{"formula": "iron silicide (FeSi2)", "sg": "Cmce", "case": "B atom occupying a Si lattice site (BSi), site 16g at 0.13 0.04 0.73", "xc": "r²SCAN with HSE06 band edges", "unpaired electrons (charge 0)": 1, "unpaired electrons (charge -1)": 0.00}
{"formula": "σ-AlNb2(100) slab", "case": "terminated by Al over 2 Nb", "xc": "DFT-r2SCAN", "surface energy [J/m²]": 2.35}